Compound, Symmetry, Method, Remark, Maximum zone-center phonon frequency (no LO-TO splitting) [cm-1]
Ga3ZnCa, "I4mm, tetragonal", GGA-PBEsol, without LO-TO splitting, 245
In6P5As, "C2, monoclinic", GGA-PBEsol, without LO-TO splitting, 332
MgVN2, R-3m, GGA-PBEsol, without LO-TO splitting, 712
CuRuCaSi2, "I-4m2, tetragonal", GGA-PBEsol, without LO-TO splitting, 394
Al2ScSi2, "P-3m1, trigonal", GGA-PBEsol, without LO-TO splitting, 390
AlPtMg2, "P63/mmc, hexagonal", EAM (force field), without LO-TO splitting, 290
RuCrTa6, "I4/mmm, tetragonal", GGA-PBEsol, without LO-TO splitting, 261
IrTa, "I41/amd, tetragonal", PET-OMat-S (machine-learned potential), without LO-TO splitting, 196